second transition state in the aqueous cleavage of the Sn-O bond of SnF3-OSi(OH)3 (a cluster model of a silicate of Sn) by F⁻, 3 further explicit waters, etchant at 1 mol/L, a path on which the metal first binds the new group; at this point: H transfer
functional: B3LYP-D4/C-PCM
length of the Sn–O bond to the leaving group: 2.133 Å
magnitude of the imaginary vibrational frequency: 474 cm⁻¹